Simulation summary

interstitial oxygen in amorphous indium gallium zinc oxide (In:Ga:Zn = 2:3:1), site that relaxes to a peroxide ion in charge state 0, with one O bonded to Ga at 1.90 Å and In at 2.16 Å and the second O to Ga at 1.94 Å and Zn at 2.18 Å, EF = E_CBM, μ referenced to ½O2 by DD-PBE0 (remark: a learned potential made the glass; not checked against measurements, and a related check on crystals missed; one site in one model; includes a lasting rearrangement of the glass) → E_form, charge state -2 -2.67 eV
Ti(CH3CH(CH3)OH)(NH2) on the mixed N/Ti termination of TiN(100) by RPBE//rev-vdW-DF2 (remark: the same calculation in rev-vdW-DF2 missed its lab check; some starts fell apart, so it may be short-lived) → ΔE_form, energy zero set by solid Ti and CH4, H2O, NH3 and H2 gases 3.17 eV
BH2 on acac-precovered Ir(111) (3.1 acac/nm²), 1.61 nm² cell, acac: acetylacetonate by RPBE//rev-vdW-DF2 (remark: the same calculation in rev-vdW-DF2 missed its lab check on clean surfaces; the layer rearranges into a lower form than its reference; an adsorbed state may be short-lived; the layer has a lower arrangement that the search missed; the search may have missed a lower arrangement of the layer) → formation energy relative to BH3(g) and H2(g) -1.14 eV
near-interface In vacancy at HfO2 on In-terminated InAs(001), 3.5 Å into the InAs from interface 2, the lower cation-terminated (001) face of InAs against HfO2, at a site bonded to 4 As, Fermi level at the VBM of InAs, against tetragonal In by r2SCAN (remark: one site in one model; not checked against measurements) → E_form(q = 0) 3.06 eV, E_form(q = -2) 3.70 eV
Ru(PF3)4 adsorbed on I-precovered Ru(0001) with 2.5 I atoms per nm², in-plane cell area 1.59 nm² by rev-vdW-DF2 (remark: this method missed its lab check on clean surfaces; an adsorbed state may be short-lived; the layer has a lower arrangement that the search missed; the search may have missed a lower arrangement of the layer) → formation energy relative to Ru(s), HF(g), PH3(g) and H2(g) -9.62 eV
Hf replacing In near the interface of an amorphous HfO2 layer on amorphous In3GaZn2O8, 3.1 Å into the amorphous In3GaZn2O8 from interface 1, at a site bonded to 5 O, Fermi level at the VBM of amorphous In3GaZn2O8, against hcp Hf and tetragonal In by r2SCAN (remark: one site in one model; not checked against measurements) → E_form(q = +1) -6.37 eV
CHOH/HfSi(210) (Si termination, lattice parameters b < c < a) by rev-vdW-DF2 (remark: this method missed its lab check) → E_f [CH4(g)/H2O(g)/H2(g) reference] 1.14 eV
interstitial O near the interface of monoclinic HfO2(001) on amorphous SiO2, 2.2 Å into the monoclinic HfO2 from interface 1, bonded to 2 Hf + 1 O at charge +2, bonded to 2 Hf + 1 Si at charge -2, Fermi level at the VBM of monoclinic HfO2, against O2 molecules by HISS (remark: one site in one model; its depth differs with its charge; not checked against measurements) → E_form(q = +1) -1.10 eV